Formula & Space group & System & Functional & Remark & Work function [eV] & measured \\
\hline
MoW$_{2}$(0 0 1) slab & I4/mmm & film thickness 9.5 Å & DFT-PBEsol & - & 4.2 & - \\
ReSnS$_{4}$ & - & 2D form & DFT-PBEsol & doubtful & 5.5 & - \\
CdAuSb(1 1 0) slab & F$\bar{4}$3m & film thickness 7.1 Å & DFT-PBE & - & 4.5 & - \\
Co$_{2}$MnSi & - & slab cut parallel to the (110) plane, roughly 8 Å in thickness, outermost Co sites occupied by Fe & DFT-PBEsol & - & 4.8 & - \\
AgP$_{2}$BiSe$_{6}$ & - & neutral Bi on the Se site (3-fold site) in a sheet, 30-atom host supercell & DFT-r2SCAN & doubtful & 5.3 & - \\
rutile VO2 & P42/mnm & (100) surface, 9.1 Å film & DFT (LDA) & - & 5.8 & VO2 (P21/c): work function 4.81 eV \\
Mo$_{2}$WTa(1 1 0) slab & Fm$\bar{3}$m & film thickness 9.0 Å & DFT-PBE & - & 4.6 & - \\
orthorhombic RuSrO$_{3}$(0 0 1) slab & - & film thickness 11.2 Å & DFT-r2SCAN & - & 4.3 & RuSrO3 (perovskite, Pnma): work function 5.2 eV \\